Calculated properties

Q: What does RPA@r²SCAN give for orthorhombic MgBeC4 (space group No. 65) (remark: doubtful: the cell and its end members may not have kept one structure)?
A: The energy of mixing from MgC2 and BeC2 in the P42/mnm structure is 1.028 meV/atom.

Q: What does rVV10 give for Mg3BeC8 (space group Immm) (remark: doubtful: the cell and its end members may not have kept one structure)?
A: The energy of mixing from MgC2 and BeC2 in the P42/mnm structure is 71.51 meV/atom.